Calculated properties

Calculations on hexagonal ScAgGe(101̄0) surface (P6̄2m) (15.7 Å thick film) with PET-OMat-S (machine-learned potential) yield an E_surf of 1.30 J/m^2.